Computed values

Within LC-ωPBE-D3(BJ)/SMD//B3LYP-D4, Si-Cl bond cleavage in SiH(SiH3)2-Cl (cluster model of halogen-etched Si) by aqueous HF2⁻ (3 extra explicit H2O, [etchant] = 1 M, associative pathway) (remark: this method missed its lab check; the change with temperature is unreliable; rough, as its top isn't a saddle) is found to have a log10 of the Eyring rate constant per bond (s⁻¹) at 80 °C and 1 M etchant of 6.9.
Within HSE06 (relaxed in HSE06), interstitial hydrogen in amorphous indium aluminum zinc oxide (In:Al:Zn = 3:1:2) (average over samples, Fermi energy at the conduction band bottom, with respect to ½H2) (remark: a learned potential made the glass; not checked against measurements) is found to have a ΔE_f of the most stable configuration among the sites, q = +1 of -1.10 eV and a defect formation energy at the lowest-energy site (q = -1, only the hydride counted for q = -1) of 0.71 eV.
Indium at the hafnium position (In_Hf) in hafnium oxide (Pca21) (net spin moment: 0 μB for charge -1, 1 μB for charge -2) was studied in DD-r2SCAN (remark: one charge is never the lowest (negative U); the host itself traps this carrier about as well), where its (-1/-2) CTL above the VBM equals 6.58 eV and its (-1/-2) CTL below the CBM equals 0.29 eV.
The band of the twist of GeH2 bonded to two Ge (one mode per cell) at the reacting site after the step Ge2H6(g) → Ge2H5* + H* (at neighbouring atoms of two dimers in one row (bare Si and bare Ge)) on adsorbate-free Si(001)-(2x1) (computational cell 2.4 nm² in area) was studied in rev-vdW-DF2 (remark: not checked against measurements; the product may have lower forms), where its per-cell infrared absorption intensity for light polarized normal to the surface equals 1.6 km/mol.